Computed values

At the PBEsol level, Ac3LuO4Se2 (Cm) shows a shear modulus (Hill average) of 45.49 GPa, a Young's modulus (Hill average) of 117.2 GPa, a highest zone-centre vibration of the computed cell of 458.9 cm⁻¹, an energy of mixing from Ac2O2Se and Lu2O2Se in the P-3m1 structure of 59.89 meV/atom, a Poisson's ratio (Hill average) of 0.288 and a longitudinal speed of sound in a polycrystal of 4.216 km/s. According to PET-OMAD-S (machine-learned potential), CaMg₃ (#194) has a shear modulus (Hill average) of 13.69 GPa, a Young's modulus (Hill average) of 35.55 GPa, an elastic constant C11 of 46.54 GPa, an elastic constant C12 of 23.84 GPa, an elastic constant C13 of 16.09 GPa and an elastic constant C33 of 59.98 GPa. At the PET-OMAD-S (machine-learned potential) level, W₂Ru₃Al₃ (#38) shows a shear modulus (Hill average) of 88.66 GPa, a Young's modulus (Hill average) of 235.4 GPa, a Poisson's ratio (Hill average) of 0.328, a longitudinal speed of sound in a polycrystal of 5.619 km/s, a transverse speed of sound in a polycrystal of 2.844 km/s and an elastic Debye temperature of 391.6 K. According to PET-MAD-S 1.6 (machine-learned potential), LiTl₂GaF₆ (#164) has a shear modulus (Hill average) of 8.71 GPa, a Young's modulus (Hill average) of 23.89 GPa, an elastic constant C11 of 49.90 GPa, an elastic constant C12 of 26.23 GPa, an elastic constant C13 of 11.60 GPa and an elastic constant C33 of 81.49 GPa. According to MACE-MPA-0 (machine-learned potential), CsErTe₂ (#166) (remark: not the ground state) has a shear modulus (Hill average) of 15.23 GPa, a Young's modulus (Hill average) of 38.11 GPa, an elastic constant C11 of 47.69 GPa, an elastic constant C12 of 11.73 GPa, an elastic constant C13 of 15.16 GPa and an elastic constant C33 of 51.02 GPa. At the PBEsol level, MgBe₂F₆ (#162) shows a shear modulus (Hill average) of 64.76 GPa, a Young's modulus (Hill average) of 165.2 GPa, an elastic constant C11 of 233.4 GPa, an elastic constant C12 of 93.70 GPa and an elastic constant C13 of 67.29 GPa. At the PET-OMAD-S (machine-learned potential) level, Pt₂AgGa (#123) shows a shear modulus (Hill average) of 57.56 GPa, a Young's modulus (Hill average) of 155.9 GPa, an elastic constant C11 of 281.4 GPa, an elastic constant C12 of 117.2 GPa, an elastic constant C13 of 147.0 GPa and an elastic constant C33 of 222.3 GPa. At the PET-MAD-S 1.6 (machine-learned potential) level, Pb₃HgSeTe₃ (#38) shows a shear modulus (Hill average) of 11.85 GPa, a Young's modulus (Hill average) of 30.49 GPa, a Poisson's ratio (Hill average) of 0.286, a longitudinal speed of sound in a polycrystal of 2.260 km/s, a transverse speed of sound in a polycrystal of 1.237 km/s and an elastic Debye temperature of 126.3 K. At the BEEF-vdW level, CuAu-ordered CuInS2 (P-4m2) shows a shear modulus (Hill average) of 24.30 GPa, a Young's modulus (Hill average) of 64.26 GPa, an elastic constant C11 of 103.5 GPa, an elastic constant C12 of 29.23 GPa, an elastic constant C13 of 49.50 GPa and an elastic constant C33 of 78.34 GPa. At the PET-MAD-S 1.6 (machine-learned potential) level, ordered Mg₀.₅Hg₀.₂₅Zn₀.₂₅Te (#160) shows a shear modulus (Hill average) of 14.24 GPa, a Young's modulus (Hill average) of 38.02 GPa, an elastic constant C11 of 61.19 GPa, an elastic constant C12 of 28.47 GPa, an elastic constant C13 of 24.15 GPa and an elastic constant C33 of 70.31 GPa. At the SevenNet-l3i5 (machine-learned potential) level, Pb₂ZnSn₃S₆ (#12) shows a shear modulus (Hill average) of 12.20 GPa, a Young's modulus (Hill average) of 31.14 GPa, a Poisson's ratio (Hill average) of 0.276, a longitudinal speed of sound in a polycrystal of 2.653 km/s, a transverse speed of sound in a polycrystal of 1.475 km/s and an elastic Debye temperature of 166.4 K. At the MACE-MPA-0 (machine-learned potential) level, Y₄MgAg (#123) shows a shear modulus (Hill average) of 20.05 GPa, a Young's modulus (Hill average) of 51.52 GPa, an elastic constant C11 of 68.35 GPa, an elastic constant C12 of 23.37 GPa, an elastic constant C13 of 34.59 GPa and an elastic constant C33 of 42.81 GPa. According to PET-MAD-S 1.6 (machine-learned potential), ordered Hg₀.₇₅Zn₀.₂₅S₀.₅Te₀.₅ (#25) has a shear modulus (Hill average) of 16.52 GPa, a Young's modulus (Hill average) of 44.54 GPa, a Poisson's ratio (Hill average) of 0.348, a longitudinal speed of sound in a polycrystal of 3.153 km/s, a transverse speed of sound in a polycrystal of 1.523 km/s and an elastic Debye temperature of 166.4 K. At the MACE-MPA-0 (machine-learned potential) level, InGaS₃ (#194) shows a shear modulus (Hill average) of 27.68 GPa, a Young's modulus (Hill average) of 74.34 GPa, an elastic constant C11 of 112.0 GPa, an elastic constant C12 of 77.89 GPa, an elastic constant C13 of 45.94 GPa and an elastic constant C33 of 146.7 GPa. According to PET-MAD-S 1.6 (machine-learned potential), LaY2Cd3 (P-3m1) has a shear modulus (Hill average) of 22.57 GPa, a Young's modulus (Hill average) of 59.87 GPa, a highest zone-centre vibration of the computed cell of 125.9 cm⁻¹, an energy of mixing from LaCd and YCd in the Pm-3m structure of 8.891 meV/atom, a Poisson's ratio (Hill average) of 0.326 and a longitudinal speed of sound in a polycrystal of 3.640 km/s. At the SevenNet-0 (machine-learned potential) level, V₂FePd₅ (#139) shows a shear modulus (Hill average) of 42.41 GPa, a Young's modulus (Hill average) of 117.2 GPa, an elastic constant C11 of 190.0 GPa, an elastic constant C12 of 172.4 GPa, an elastic constant C13 of 128.3 GPa and an elastic constant C33 of 243.9 GPa.